Calculated properties

Within PBEsol+SOC, Pu2Ni2Sn(100) [P4/mbm] (film 3.5 angstroms in thickness) (remark: not the ground state) is found to have an average DOS within approximately ±0.2 eV of the Fermi level of 3.173 states/eV per atom and a maximum local spin moment of 4.927 Bohr magnetons.

Within PET-OMAD-S (machine-learned potential), a neutral vacant Te site (Va_Te) (site 3 of 3) in ZrMoSeTe3 [P3m1] (24-atom supercell, referenced to the pure elements) (remark: doubtful: it includes the strain energy of another functional's geometry) is found to have an E_f of 1.79 eV.

Within vdW-DF, a 2D sheet of Zr3VSe8 [R-3m] (N = 2 layers) is found to have a total magnetic moment per atom of 0.10 μB per atom.

Ga substituting for Zn (Ga_Zn) (site 3 of 4) in BeZn4Te5 [R3m] (site fraction 1/16) was studied in HSE06 (remark: doubtful), where its computed widest band gap in the vicinity of the Fermi level equals 1.276 eV, its total spin magnetic moment of the cell equals 0.500 Bohr magnetons and its maximum local spin moment equals 0.126 Bohr magnetons.

HfPd8Al2 [Immm] was studied in r2SCAN+SOC, where its average DOS within approximately ±0.4 eV of the Fermi level equals 0.321 states/eV per atom.

Within HSE06, La2NSeF(110) [C2/m] (film 3.8 angstroms in thickness) (remark: doubtful: the cells may differ in a second way, such as a distortion that only some of them made, so their differences needn't come from the stated change) is found to have a valence band maximum below the vacuum level of 4.11 eV.

BiGaO3(11-20) [R-3] (film 7.8 angstroms in thickness) was studied in HSE06, where its conduction band minimum below the vacuum level equals 2.63 eV.

A neutral W self-interstitial (W_i) in W4STe7 [Pm] (supercell size: 24 atoms) was studied in r2SCAN+rVV10, where its largest host-atom relaxation distance equals 1.500 Å.

Sn2HgS3 [I4/mmm] was studied in r²SCAN, where its cell parameter a equals 3.984 Å, its unit-cell parameter c equals 17.54 Å, its density equals 6.372 g/cm³, its avg. NN distance r_NN equals 2.821 Å and its shortest interatomic contact equals 2.817 Å.

Pd6Zn2B(111) [Fm-3m] (film 9.1 angstroms in thickness) was studied in HSE06, where its workfunction equals 4.61 eV.

Within SCAN+rVV10, Rb2TiBr4I2(110) [C2/m] (film 12.4 angstroms in thickness) is found to have a computed smallest valence-to-conduction band gap at the same k-point of 1.583 eV.

TlNi3O6(100) [C2/m] (film 9.4 angstroms in thickness) was studied in r²SCAN, where its total magnetic moment per atom equals 0.20 μB per atom.

A neutral vacant In site (Va_In) in CuIn [I4/m] (supercell size: 24 atoms) was studied in r²SCAN, where its average DOS within approximately ±0.4 eV of the Fermi level equals 0.378 states/eV per atom.

TlCrVI6(11-20) [P312] (film 14.2 angstroms in thickness) was studied in HISS (remark: doubtful: it includes the strain energy of another functional's geometry), where its γ_surf equals 0.18 J/m².

A neutral vacant Co site (Va_Co) (site 1 of 3) in Mn6Co5Pt [Immm] (24-atom supercell, referenced to the pure elements) was studied in HSE06 (remark: doubtful: it includes the strain energy of another functional's geometry), where its E_f equals 0.74 eV.

Within rVV10, the (11-20) surface of Ti2AgAl3 [P3m1] (8.7 Å film) is found to have a computed band gap of 0.00 eV.